Computed values

We ran r2SCAN shifted to the HSE06 gap on SrGe$_{2}$O$_{5}$ (Cmce) and found that its direct-transition absorption onset at α = 1 × 10⁴ cm⁻¹ is 4.45 eV, its calculated offset of the absorption onset above the band gap is 0.34 eV, its direct-transition absorption onset at α = 10 × 10⁴ cm⁻¹ is 6.07 eV, its linear absorption coefficient (direct transitions, 589 nm) is 0.00 per μm and its ideal solar cell efficiency η (thickness L = 0.5 μm, direct absorption) is 0.0 %.